Computed values

Formula, System, Method, Remark, Lower bound on log10(r_uptake on Ru(0001) / r_uptake on ZrO2) at 150 °C, Lower bound on log10(r_uptake on Ru(0001) / r_uptake on ZrO2) at 250 °C, "Orders of magnitude by which uptake on Ru(0001) is faster than on ZrO2 at 150 °C, upper limit", "Orders of magnitude by which uptake on Ru(0001) is faster than on ZrO2 at 250 °C, upper limit"
bare Ru(0001) vs. monoclinic ZrO2(-111) hydroxylated to 4.5 nm⁻² bridging OH, "initial uptake of (ethylcyclopentadienyl)(pyrrolyl)ruthenium with no inhibitor, precursor at 10 Pa", transition-state theory on r2SCAN+rVV10 (no better than guessing on published processes), "this method missed its lab check on sticking probabilities; first steps on ideal surfaces, not a film's selectivity; the limits are for a further step that takes 1 s or no time; this approach missed its lab check on selectivity; uptake on Ru(0001) may be too high; uptake on ZrO2 is rough", 0.0, 0.0, 3.9, 4.0